Cd4ZnS5 in I-4m2 by GGA-PBEsol → lowest optical-branch frequency at the BZ center (negative for an imaginary mode) 42.38 cm^-1
BaGaAs in P3m1 by mTASK → me* 0.32 m₀
PtPdCu6 in P4/mmm by GGA-PBEsol → single-crystal elastic constant C33 230.1 GPa, single-crystal elastic constant C44 88.28 GPa, Poisson's ratio (Voigt–Reuss–Hill average) 0.357, isotropic aggregate VP 4.805 km s⁻¹, polycrystalline shear wave velocity 2.268 km s⁻¹, θD^el 329.4 K
B3As2Sb in I-4m2 by PBE0 → calculated Eg 2.21 eV
CdHg6Te7 in R3m by r²SCAN → a 4.649 Å, c-axis length 79.59 Å, density 7.388 g/cc, average nearest-neighbor distance 2.844 Å
TaPtGa in F-43m by GGA-PBEsol (remark: doubtful) → hole effective mass mh* harmonically averaged over directions 0.252 m₀
Mg2Ga2O5 in R3m by HSE → calculated Eg 4.13 eV
CaCdCu4O6 in Pmm2, biaxial ε∥ = -3%, (100) plane by GGA-PBEsol → cell volume per atom 11.4 Å3/atom
V2MoO8 in Cmm2, [010] axis strained uniaxially by -1.5% by GGA-PBEsol (remark: without LO-TO splitting) → top zone-centre optical mode 985 cm^-1
Li3SbSe2Te2 in Cmm2 by HISS → lowest optical-branch frequency at the BZ center (negative for an imaginary mode) 45.25 cm^-1
GeBi4Te7 in P-3m1, [1-100]–[0001] shear strain: +3% by GFN1-xTB (tight binding) → energy difference ΔE with respect to the unstrained lattice 3.488 meV atom⁻¹, tangential stress 1.395 GPa
Zr6PtSi2 in P-62m by PET-MAD-S 1.6 (machine-learned potential) → formation energy -0.74 eV/atom
TaW2Mo2C5 in P3m1 by MACE-MPA-0 (machine-learned potential) → formation energy -0.13 eV/atom
GeTa2C2Sn in I-4m2 by HSE → cell volume per atom 17.3 Å3/atom
BaSr3O4 in Pm-3m by MS-B86bl → calculated Eg 2.93 eV
Pt6AgSb in Fm-3m by GGA-PBEsol → Poisson's ratio (Voigt–Reuss–Hill average) 0.385, isotropic aggregate VP 4.096 km s⁻¹, polycrystalline shear wave velocity 1.770 km s⁻¹, θD^el 237.4 K